First-principles data

Compound & Symmetry & System & Theory & Remark & Result \\
\hline
IrAl & No. 221 & rhodium diffusing by the vacancy mechanism, replacing aluminum, with an aluminum-site vacancy as its partner & RPBE on r2SCAN geometries & the same calculation in r2SCAN missed its lab check; may not be converged with the cell's size; an upper bound & diffusion activation energy at constant vacancy concentration 2.20 eV \\
diamond-cubic germanium & - & complex of a substitutional arsenic atom and a substitutional tin atom, at the measured lattice, charge +1, atom: As with 3 Ge at 2.48 Å and 1 Sn at 2.63 Å, part of the defect & HSE06 ΔSCF on r2SCAN geometries & such values missed their lab check; one k-point can split like atoms by about 0.3 eV & As 3d core-level shift with respect to As_Ge in the +1 charge state -0.11 eV \\
In$_2$O$_3$ in the amorphous state & - & O atom (neighbours In at 2.03 Å (which has 5 O), In at 2.05 Å (5 O), In at 2.09 Å (6 O)), quenched sample no. 5, free of defects, convolved with a 1 eV broadening function, energies calibrated on the observed peak of ZnO & r2SCAN with a full core hole & not checked against measurements; a learned potential made the glass & cross section at the 1st of 3 maxima in the O K-edge NEXAFS spectrum 0.91 Mb; cross section at the 2nd of 3 maxima in the O K-edge NEXAFS 0.78 Mb; O K-edge NEXAFS cross section at the 3rd of 3 maxima 0.74 Mb \\
ordered Ga$_{0.5}$Al$_{0.5}$Sb & No. 115 & silver at an interstitial site, chemically ordered alloy & hybrid DFT (HSE06) & the guest may have taken a host atom's site & Ag–Ga nearest-neighbour bond length for charge -1 2.57 Å \\
an N vacancy with added F near the interface of Si3N4 on the polar faces of Al0.25Ga0.75N & - & 1.4 Å into the Al0.25Ga0.75N from interface 1, the metal face, (0001), of Al0.25Ga0.75N against Si3N4 & hybrid DFT (HSE06) & one site in one model; this method missed its lab check & +2/0 trap level above the Al$_{0.25}$Ga$_{0.75}$N valence band edge 2.81 eV \\
RhF$_6$(ads) → RhF$_5$(ads) + F(ads) on Rh(111) at a NH precoverage of 6.0 nm⁻² & - & lateral cell area: 1.01 nm² & harmonic transition-state theory on r2SCAN+rVV10//rev-vdW-DF2 & the same calculation in rev-vdW-DF2 missed its lab check on clean surfaces' barriers; the energy of spin polarization is rev-vdW-DF2's; the layer rearranges into a higher form than its reference, and a lower one may exist; the slab's lower magnetic state isn't used; may be too fast, as any rise to the separated fragments isn't counted & log10 of the rate constant of the forward reaction in s⁻¹ at 200 °C 6.2; log10 of the rate constant of the forward reaction in s⁻¹ at 300 °C 7.3; log10 of the rate constant of the forward reaction in s⁻¹ at 400 °C 8.1 \\
ordered Ga$_{0.75}$Al$_{0.25}$P & No. 215 & substitutional cadmium impurity at the aluminum site, chemically ordered alloy & hybrid DFT (HSE06) & not checked against measurements & most positive thermodynamically stable charge state 0.00 e; lowest thermodynamically stable charge state -1 e \\
titanium monosilicide (TiSi) & No. 62 & rhenium at an interstitial site & DFT (r2SCAN) & not checked against measurements; it pushes an atom of Si off its site & heat of solution of Re from bulk rhenium 5.08 eV \\
bare monoclinic-phase HfO$_2$ ($\bar{1}$11) substrate & - & Cl atom (bonded to Cl, and to Hf of the surface) of intact adsorbed Cl2, coverage = 0.76/nm2 & PBEsol ΔSCF on r2SCAN+rVV10 geometries & not checked against measurements; at best metastable, as a reacted form is lower; less sure, as electrons probably drifted into a level that the hole pulls down & Cl 2p3/2 binding energy minus that of Cl bonded to Cl in gaseous Cl$_2$ -1.61 eV \\
ordered Hf$_{0.5}$Zr$_{0.5}$O$_2$ & No. 4 & substitutional platinum impurity at the zirconium site, chemically ordered alloy & DD-RSH-CAM & spin-orbit coupling matters here, and is left out; less sure for a partly filled d or f shell & (+1/0) thermodynamic transition level above the valence band edge 1.77 eV; (+1/0) thermodynamic transition level below the conduction band edge 4.95 eV; (−2/−4) thermodynamic transition level above the valence band edge 4.81 eV; (−2/−4) thermodynamic transition level below the conduction band edge 1.91 eV \\
amorphous multicomponent oxide with In, Ga and Zn cations in a mole ratio of 1:3:2 & - & H atom (of a hydroxyl; nearest O at 0.968 and 2.25 Å; its O has Ga at 1.88 Å (which has 5 O), In at 2.59 Å (6 O)) at interstitial H (charge +1; as a hydroxyl; nearest metals Ga at 2.4 Å, Zn at 2.6 Å, In at 3.0 Å, Ga at 3.1 Å and Zn at 3.3 Å) & DFT (r2SCAN) & such values missed their lab check, which had only other elements; a learned potential made the glass & ²H quadrupole coupling constant C_Q 0.294 MHz; EFG tensor asymmetry 0.09 \\
reaction SiH3CH3* → CH3* + SiH3* on Si-terminated NbSi2(10-12) precovered with 7.8 CH3 per nm² & - & lateral cell area: 1.53 nm² & RPBE//rev-vdW-DF2 & the surface itself rearranges; the barrier may be far too high, as the path may not begin at the reactant's lowest pose; the layer rearranges into a higher form than its reference, and a lower one may exist; may include a further rebuilding of the surface; only an estimate, as no saddle converged; the reactant is unbound in this method, so this means little & E$_{TS}$ − E$_{IS}$, with the adsorbed reactant as initial state 2.39 eV \\
3C-silicon carbide & - & nickel at an interstitial site, net charge: +1, unpaired electrons: 1, free-carrier scattering omitted & PBEsol (partly with r2SCAN force constants) + T-matrix and Boltzmann transport & the same calculation in r2SCAN missed its lab check on dopants that give free carriers; the defect's scattering is probably a little low; leaves out scattering by the defect's spin or reorientation; may not be converged in the phonon mesh; sensitive to a small gap between the defect's levels & defect density required to reduce the lattice thermal conductivity by 10% at 300 K 2.4e+18 per cm³; defect density required to reduce the lattice thermal conductivity by 50% at 300 K 5.2e+19 per cm³ \\
amorphous multicomponent oxide with In, Ga and Zn cations in a mole ratio of 2:1:3 & - & O atom (bonded to 1 In and 2 Ga; 3.72 Å from the defect) at interstitial H (charge -1; as a hydroxyl; nearest metals Ga at 2.3 Å, In at 2.7 Å, Zn at 2.7 Å, In at 2.9 Å and In at 3.0 Å) & LAK on r2SCAN geometries & such values missed their lab check; a learned potential made the glass; the structure isn't a minimum in HSE06; it may ionize in a larger cell; metals trap two of the electrons, and in HSE06 such forms are almost never as stable as charge +1 & electric quadrupole coupling constant C_Q of the O-17 nucleus 3.44 MHz \\
Cl/Si(111) (1 ML, one Cl on each top Si) & - & surface Cl atom (bonded to C of the adsorbate; 0.8 Å above the adsorbate-free surface's top heavy atom) beside reacted CF2 (turned into CClF2 (with Cl from the slab, on Si)), coverage = 0.87/nm2 & r2SCAN on r2SCAN+rVV10 geometries & other products may be lower & Bader charge on Cl in the ground state -0.19 e; net Bader charge of the core-ionized chlorine atom, core-hole charge included 0.29 e \\
the aqueous cleavage of the Si-O bond of SiF3-OSi(OH)3 (a cluster model of SiO2) by F⁻ & - & 2 further explicit waters, etchant at 1 mol/L, associative path & ωB97M-V/C-PCM//B3LYP-D4 & this method missed its lab check; in ωB97M-V/SMD it lies below a neighboring minimum, so is no barrier from that side & free energy of the Si–O bond-breaking transition state TS4 relative to the isolated reactants at 25 °C -27.6 kJ mol⁻¹ \\
β-gallium(III) oxide & No. 12 & complex of a substitutional carbon impurity at the oxygen site and a substitutional magnesium impurity at the gallium site, charge +2, spin 1/2, on the O site with 3 Ga at a mean 1.91 Å and the Ga site with 6 O at a mean 2.00 Å, about C1 symmetry, nucleus: Ga with 4 O at 1.79 to 1.95 Å, 2.59 Å from the atom with the most spin & r2SCAN on HSE06 geometries & the isotropic part lacks core polarization; in a test radical the isotropic part was over 25% off the all-electron value & isotropic hf interaction constant a of ⁶⁹Ga 121 MHz; axial hyperfine coupling constant b of ⁶⁹Ga (with A∥ = a + 2b) 6.57 MHz \\
Al replacing Ga, plus added F, near the interface of an amorphous HfO$_2$ layer on amorphous InGaZnO$_4$ & - & distance from interface 1 into the amorphous InGaZnO$_4$: 2.9 Å & TASK & one site in one model; involves a charge at which the stack's own anions bond to each other; its depth differs with its charge; the same calculation in HSE06 missed its lab check & +1/-1 trap level above the valence band edge of amorphous InGaZnO$_4$ 0.37 eV \\
3R-MoS2 & R3m & I on S's site, on the 3a site with 3 Mo neighbours at a mean 2.40 Å & r2SCAN+rVV10 & the spin is unsure & unpaired-electron count n$_{unp}$ at a net charge of +1 0.0; unpaired-electron count n$_{unp}$ at a net charge of 0 1; unpaired-electron count n$_{unp}$ at a net charge of -1 2; local magnetic moment on the I atom in charge state 0, within its PAW sphere 0.05 Bohr magnetons; local magnetic moment on the I atom in charge state -1, within its PAW sphere 0.09 Bohr magnetons \\
uncovered (110) face of tantalum & - & C atom (in C2H5Al; bonded to 3 H and Al) of reacted AlMe3 (split into C2H5Al (on Ta), H (on Ta) and CH3 (on Ta)), coverage = 0.81/nm2 & r2SCAN on r2SCAN+rVV10 geometries & other products may be lower & Bader charge on C in the ground state -0.79 e \\
Q³ α-cristobalite SiO$_2$(101) surface (4.9 SiOH nm⁻²) & - & band of the Si-O stretch of OH bonded to Si (mixed with the bend of OH bonded to Si; motion of the slab's own bonds; the higher in wavenumber of 2 such; 2 modes per cell) at the reacting site after the step O-Ru(C5H5)* + H2O + H2O → O-Ru(OH)* + CpH + H2O (earlier: RuCp2 binds at O-H and loses Cp as CpH), A$_{cell}$ = 1.6 nm² & rev-vdW-DF2 & the product may have lower forms & average length of the bonds undergoing the stretching vibration 1.635 Å \\
amorphous GaZnO_x (Ga/Zn = 5/1) & - & O atom (bonded to 3 Ga; 3.77 Å from the defect) at an O vacancy holding one H (charge +1; as H on metal; the missing O was bonded to 2 Ga and 1 Zn; nearest metals Ga at 2.0 Å, Ga at 2.0 Å, Zn at 2.6 Å, Ga at 3.1 Å and Ga at 3.3 Å) & DFT (r2SCAN) & such values missed their lab check; a learned potential made the glass & electric quadrupole coupling constant C_Q of the O-17 nucleus 5.52 MHz; EFG tensor asymmetry 0.23 \\
hydroxylated α-Al$_2$O$_3$(0001) surface with 15.3 bridging OH groups per nm² & - & C atom (in a molecule with no bond to the surface; bonded to 2 H and 2 C) of intact adsorbed EtCOOH, coverage = 0.73/nm2 & PBEsol ΔSCF on r2SCAN+rVV10 geometries & - & C 1s binding energy (referenced to the vacuum level of the adsorbate-free surface, calibrated to one measured line) 290.31 eV \\
amorphous InZnO_x (In/Zn = 1/5) & - & Zn atom (bonded to 4 O; 3.22 Å from the defect) at an O vacancy with one H 2.6 Å away (charge +1; as H on metal; the missing O was bonded to 1 In and 3 Zn; the metals nearest to the vacant site are Zn at 2.4 Å, Zn at 2.6 Å, Zn at 2.7 Å, In at 2.9 Å and Zn at 3.1 Å) & LAK on r2SCAN geometries & such values missed their lab check; a learned potential made the glass; includes a lasting rearrangement of the glass & zinc-67 quadrupolar coupling C_Q -11.8 MHz \\